DFT results

GAM run on CdSb₂ in I4₁22, Si_Sb defect, 1-in-16 replacement (remark: doubtful: it includes the strain energy of another functional's geometry) finished: substitution energy = 1.42 eV
DFT-PBEsol run on LaCu₂Sb₂ in Cmme, P_Sb defect (5-fold site), 1-in-12 replacement finished: substitution energy = -0.60 eV
BEEF-vdW run on Ca₂RhAl₃ in R3̄m, Ta_Ca defect, 1-in-8 replacement (remark: doubtful: it includes the strain energy of another functional's geometry) finished: substitution energy = 1.25 eV
MACE-MPA-0 (machine-learned potential) run on Y₃Sc₂Al₂N₇ in C2/m, O_N defect (next to 3 Al and 3 Y), 1-in-21 replacement finished: substitution energy = -3.20 eV